{"formula": "Si", "case": "Au at a substitutional site complexed with Al at a substitutional site, charge +1, spin 1/2, about Cs symmetry, nucleus: Si with 4 Si at 2.35 to 2.36 Å, 3.77 Å from the atom with the most spin", "xc": "PBEsol on HSE06 geometries", "net spin within the atom's Voronoi cell [electrons]": 0.019}
{"formula": "β-Si3N4", "sg": "P63/m", "case": "interstitial Pt, charge +1, spin 1/2, about Ci symmetry, nucleus: Si with 4 N at 1.71 to 1.77 Å, 2.8 Å from the atom with the most spin, mean of 2 alike", "xc": "PBEsol on HSE06 geometries", "net spin within the atom's Voronoi cell [electrons]": 0.000}
{"formula": "alpha-quartz SiO2", "sg": "P3221", "case": "Au on Si's site, charge -2, spin 1/2, about C1 symmetry, nucleus: Si with 4 O at 1.56 to 1.65 Å, 3.35 Å from the atom with the most spin", "xc": "r²SCAN on HSE06 geometries", "net spin within the atom's Voronoi cell [electrons]": 0.007}
{"formula": "4H-SiC", "case": "Fe atom occupying a Si lattice site, 4H polytype, charge -1, spin 5/2, on the hexagonal site of Si, about C3v symmetry, nucleus: Si with 4 C at 1.84 to 1.90 Å, 3.08 Å from the atom with the most spin, mean of 6 alike", "xc": "PBEsol on HSE06 geometries", "net spin within the atom's Voronoi cell [electrons]": 0.030}
{"formula": "zinc-blende Si0.5Ge0.5", "case": "interstitial B, an ordered alloy, charge 0, spin 1/2, about Cs symmetry, nucleus: Si with 1 B at 1.95 Å and 3 Ge at 2.38 to 2.45 Å, 3.31 Å from the atom with the most spin", "xc": "r²SCAN on HSE06 geometries", "remark": "this charge is never the stable one", "net spin within the atom's Voronoi cell [electrons]": 0.022}
{"formula": "HfO2", "sg": "Pca2_1", "case": "O monovacancy complexed with a C atom occupying an O lattice site, charge -1, spin 1/2, on the O site with 3 Hf at a mean 2.10 Å and the O site with 4 Hf at a mean 2.18 Å, about C1 symmetry, nucleus: Hf with 5 O at 2.09 to 2.22 Å and 1 C at 2.10 Å, 3.91 Å from the atom with the most spin", "xc": "hybrid DFT (HSE06)", "remark": "this charge is never the stable one; the electron may be partly the host's own", "net spin within the atom's Voronoi cell [electrons]": 0.136, "Ns↑ − Ns↓ in the atom's PAW sphere [electrons]": 0.001, "p-projected spin magnetization within the atom's PAW sphere [electrons]": 0.003, "d-orbital spin population in the atom's PAW sphere [electrons]": 0.054}